The etch step (*O)2SiF2 + H(g) → (*O)SiHF2 + *O• (H• breaking the Si-O back bond, from the Si side; once the site has reacted with 1 HF) on α-cristobalite SiO₂(101), θ(F) = 4.9 nm⁻² (cell area 1.63 nm²) was studied in HSE06-D3(BJ)//r2SCAN+rVV10 with a ωB97M-V cluster correction (remark: not checked against measurements), where its adsorption energy before reaction (negative if bound) equals -0.01 eV.
The etch step (*Si)3Si(OH) + HF(g) → (*Si)3SiF + H2O(g) (HF replacing OH) on Si(111), with one OH on each top Si atom (cell area 1.15 nm²) was studied in r2SCAN+rVV10 (remark: not checked against measurements), where its adsorption energy before reaction (negative if bound) equals -0.80 eV, its ΔE_rxn (separated reactants → separated products) equals -0.32 eV, its final-state energy before desorption, relative to the separated reactants equals -0.64 eV and its E_des of the gaseous product equals 0.32 eV.
The etch step (*N)2(*NH)SiF + HCl(g) → (*N)2SiClF···*NH2 (HCl adding across the Si-N back bond (to *NH)) on OH/NH-terminated β-Si₃N₄(0001) (6.0 OH/nm², 6.0 NH/nm²) (in-plane cell area of 1.50 nm²) was studied in rev-vdW-DF2//r2SCAN+rVV10 (remark: not checked against measurements; the surface is metastable, as it has a lower form), where its reactant adsorption energy (negative if bound) equals -0.22 eV and its reaction energy from separated reactants to product equals 0.79 eV.
Within RPBE//r2SCAN+rVV10, the reaction Ge2H6(g) → Ge2H5* + H* (dissociative adsorption) at neighbouring atoms of two dimers in one row (bare Ge and bare Ge) on unpassivated, adsorbate-free Ge(001) surface, 2×1 (surface supercell of 2.56 nm²) (remark: not checked against measurements) is found to have an adsorption energy before reaction (negative if bound) of 0.20 eV and a reaction energy relative to the separated reactants of -0.71 eV.
Within RPBE//r2SCAN+rVV10, the reaction B(CH3)3(g) → B(CH3)2* + CH3* (dissociative adsorption; B(CH3)2 goes to the C atom and CH3 to the Si atom) at an atom of a step's edge and a top atom bonded to it (bare Si and bare C) on otherwise H-terminated 4H-SiC(0001̄) with bilayer steps (surface supercell of 2.62 nm²) (remark: not checked against measurements) is found to have an adsorption energy before reaction (negative if bound) of 0.02 eV and a reaction energy relative to the separated reactants of -1.59 eV.
Within RPBE//r2SCAN+rVV10, the etch step Br2(g) → Br (on 1 Al) + Br (on 1 O) (Br2 breaking its Br-Br bond) on bare α-Al2O3(0001) (1.37 nm² cell) (remark: not checked against measurements) is found to have a reactant adsorption energy (negative if bound) of -0.28 eV and a reaction energy from separated reactants to product of 0.25 eV.
The reaction OH* + aniline → NHPh* + H2O (surface group's replacement) on hydroxylated m-HfO₂(1̄11), OH_t = 2.3 nm⁻² and OH_br = 2.3 nm⁻² (t = terminal, br = bridging) (surface supercell of 1.31 nm²) was studied in HSE06-D3(BJ)//r2SCAN+rVV10 (remark: not checked against measurements), where its adsorption energy before reaction (negative if bound) equals -1.67 eV, its ΔE_rxn from the separated reactants to the separated products equals 0.02 eV, its overall reaction energy at the best site found, separated reactants to separated products equals -0.04 eV, its product-complex energy relative to the separated reactants (products adsorbed, not yet desorbed) equals -1.07 eV and its product desorption energy equals 1.09 eV.
Within RPBE//r2SCAN+rVV10, the reaction PH3(g) → PH2* + H* (dissociative adsorption) at the two atoms of one dimer (bare Ge and bare Ge) on clean Si(001)-(2×1) with the top three layers replaced by Ge (surface supercell of 2.36 nm²) (remark: not checked against measurements) is found to have an adsorption energy before reaction (negative if bound) of -0.38 eV and a reaction energy relative to the separated reactants of -0.76 eV.
Within ωB97M-V//r2SCAN+rVV10, the reaction (O)2Zr(NMe2)2* + H2O → (O)2Zr(NMe2)(OH)* + HNMe2 (co-reactant's ligand exchange; following O-H* + Zr(NMe2)4 → O-Zr(NMe2)3* + HNMe2 and then O-H* + O-Zr(NMe2)3* → (O)2Zr(NMe2)2* + HNMe2; the grafted Zr is bonded to four O of the surface) on hydroxylated monoclinic ZrO₂(1̄11) with 4.5×10¹⁴ cm⁻² bridging OH groups (surface supercell of 1.33 nm²) (remark: not checked against measurements) is found to have an adsorption energy before reaction (negative if bound) of -1.41 eV, a ΔE_rxn from the separated reactants to the separated products of 0.10 eV, an overall reaction energy at the best site found, separated reactants to separated products of -0.84 eV, a product-complex energy relative to the separated reactants (products adsorbed, not yet desorbed) of -1.40 eV and a product desorption energy of 1.50 eV.
Within HSE06-D3(BJ)//r2SCAN+rVV10, the reaction SiH3CH3(g) → SiH2CH3* + H* (dissociative adsorption) at the two atoms of one dimer (bare Si and bare Si) on clean Si0.25Ge0.75(001)-2×1 (2.51 nm² cell) (remark: not checked against measurements; one random arrangement of the alloy) is found to have an adsorption energy before reaction (negative if bound) of -0.65 eV and a reaction energy relative to the separated reactants of -2.34 eV.
The ligand transfer F* + Sn(acac)2 → acac* + SnF(acac), which hands acac to a top In atom (originally bonded to 3 O and 3 F) on fluorinated bixbyite In₂O₃(111), F areal density 3.4 × 10¹⁴ cm⁻² (cell area 1.78 nm²) was studied in r2SCAN+rVV10 (remark: not checked against measurements), where its adsorption energy before reaction (negative if bound) equals -1.58 eV, its final-state energy before desorption, relative to the separated reactants equals -2.06 eV and its ΔE_rxn (separated reactants → separated products, lowest-energy surface configuration found) equals -0.55 eV.
Within r2SCAN+rVV10, the reaction Ti(NMe2)4 → Ti(NMe2)3* + NMe2* (dissociative adsorption) on unpassivated Mo(110) surface (surface supercell of 1.12 nm²) (remark: not checked against measurements) is found to have an adsorption energy before reaction (negative if bound) of -3.53 eV, a reaction energy relative to the separated reactants of -3.14 eV and a reaction energy relative to the separated reactants, product at the best site found of -3.91 eV.